First-principles data

compound & method & remark & result \\
\hline
TaO2(100)/tetragonal HfO2(100) contact & r2SCAN+rVV10 with HSE06 band edges & this method failed a lab check: a barrier's change between two metals on one substrate & electron barrier 1.17 eV; hole barrier 5.13 eV \\
Pa-3 CoS2(100) on R-3m NaInS2(10-14) & r2SCAN+rVV10 with HSE06 band edges & this method failed a lab check: a barrier's change between two metals on one substrate & electron barrier 1.28 eV; hole barrier 1.53 eV \\
I4/mmm TiAl3(112) on P4/ncc Sr3SiO5(110) & r2SCAN+rVV10 with HSE06 band edges & this method failed a lab check: a barrier's change between two metals on one substrate & electron barrier 2.67 eV; hole barrier 2.95 eV \\
ScRh3(100)/Nd2S3(100) contact & r2SCAN+rVV10 with HSE06 band edges & this method failed a lab check: a barrier's change between two metals on one substrate; 4f levels left out & electron barrier -0.455 eV; hole barrier 1.88 eV \\
ZrRu(110)/SrWO4(001) contact & r2SCAN+rVV10 with HSE06 band edges & this method failed a lab check: a barrier's change between two metals on one substrate & electron barrier 1.01 eV; hole barrier 4.94 eV \\
PtTe(0001)/NdNbO4(110) contact, lattice match 2 & r2SCAN+rVV10 with HSE06 band edges & this method failed a lab check: a barrier's change between two metals on one substrate; 4f levels left out & electron barrier 3.64 eV; hole barrier 1.55 eV \\
WTe2(001)/LaYO3(001) contact & r2SCAN+rVV10 with HSE06 band edges & this method failed a lab check: a barrier's change between two metals on one substrate & electron barrier 4.90 eV; hole barrier 1.46 eV \\
TiRe(100)/LuNbO4(110) contact & r2SCAN+rVV10 with HSE06 band edges & this method failed a lab check: a barrier's change between two metals on one substrate & electron barrier 1.29 eV; hole barrier 3.92 eV \\
TiN(100)/SrO(100) contact & r2SCAN+rVV10 with HSE06 band edges & this method failed a lab check: a barrier's change between two metals on one substrate & electron barrier 1.10 eV; hole barrier 3.67 eV \\
Cr2AlC(0001)/LaSeF(0001) contact & r2SCAN+rVV10 with HSE06 band edges & this method failed a lab check: a barrier's change between two metals on one substrate & electron barrier 0.107 eV; hole barrier 2.34 eV \\
monolayer MoS2 on Pt(100) & r2SCAN+rVV10 with HSE06 band edges & this method failed a lab check: a barrier's change between two contacts, against spectra & electron barrier 0.924 eV; hole barrier 1.15 eV \\
CoSi(111)/K2Se(111) contact & r2SCAN+rVV10 with HSE06 band edges & this method failed a lab check: a barrier's change between two metals on one substrate & electron barrier 1.31 eV; hole barrier 1.65 eV \\
NiAs(10-10)/Te(10-10) contact & r2SCAN+rVV10 with HSE06 band edges & this method failed a lab check: a barrier's change between two metals on one substrate & electron barrier 0.365 eV; hole barrier 0.0464 eV \\
CuPd(110) on top of ZnF2(110) & r2SCAN+rVV10 with HSE06 band edges & - & electron barrier 1.62 eV \\
Sb on Ge(110) & r2SCAN with HSE06 band edges & - & electron barrier 0.509 eV; hole barrier 0.144 eV \\
Au(100)/LaP(100) contact & r2SCAN+rVV10 with HSE06 band edges & this method failed a lab check: a barrier's change between two metals on one substrate & electron barrier -0.301 eV; hole barrier 0.376 eV \\
CoSi2(110)/CdCN2(11-20) contact & r2SCAN+rVV10 with HSE06 band edges & this method failed a lab check: a barrier's change between two metals on one substrate & electron barrier 1.63 eV; hole barrier 1.97 eV \\
PdCoO2(0001)/ZnAl2O4(111) contact & r2SCAN+rVV10 with HSE06 band edges & this method failed a lab check: a barrier's change between two metals on one substrate & electron barrier 2.39 eV; hole barrier 3.65 eV \\
Zr(0001)/Nd2O2S(0001) contact & r2SCAN+rVV10 with HSE06 band edges & this method failed a lab check: a barrier's change between two metals on one substrate; 4f levels left out & electron barrier 0.696 eV; hole barrier 3.20 eV \\
Bi(01-12)/Ca2PI(10-14) contact & r2SCAN+rVV10 with HSE06 band edges & this method failed a lab check: a barrier's change between two metals on one substrate & electron barrier 1.08 eV; hole barrier 1.25 eV \\
P4/mmm NbIr(101) on P42/mnm TiO2(100) & r2SCAN+rVV10 with HSE06 band edges & this method failed a lab check: a barrier's change between two metals on one substrate & electron barrier 0.507 eV; hole barrier 2.87 eV \\
Ti2O(01-11)/AlGaN2(010) [wurtzite (10-10)] contact & r2SCAN+rVV10 with HSE06 band edges & this method failed a lab check: a barrier's change between two metals on one substrate & electron barrier 1.62 eV; hole barrier 2.77 eV \\
Pm-3m TaIr3(110) on Pa-3 PtP2(100), fit 3 & r2SCAN+rVV10 with HSE06 band edges & this method failed a lab check: a barrier's change between two metals on one substrate & electron barrier 1.11 eV; hole barrier 0.650 eV \\
Nb on Ga2AsP(001) & r2SCAN with HSE06 band edges & this method failed a lab check: a barrier's change between two contacts on one III–V crystal; this method failed a lab check: a barrier's change between two nitrides or other such compounds on Si or Ge & electron barrier 1.07 eV; hole barrier 0.738 eV \\